[BEEF-vdW] Mo1 Rh2 in Pnma, Pt-on-Rh substitution (site 1 of 2), 1 in 16: mean density of states in a window of roughly ±0.4 eV centred on EF = 0.737 states/eV per atom
[r²SCAN+SOC] Au3 Cu1 in Pm-3m, Sn-on-Au substitution, 1 in 24: mean density of states in a window of roughly ±0.4 eV centred on EF = 0.301 states/eV per atom